Simulation summary

1. MgCd4HgS6 [Cm]: AM05 calculated largest spacing between adjacent energy levels near the Fermi level 1.106 eV, calculated gap between the highest occupied and lowest unoccupied levels 1.106 eV
2. Ac2CoSnO6 [C2/m], neutral Ac vacancy, 30-atom cell, from the pure elements: r2SCAN meta-GGA (remark: not the ground state) formation energy E_f 8.94 eV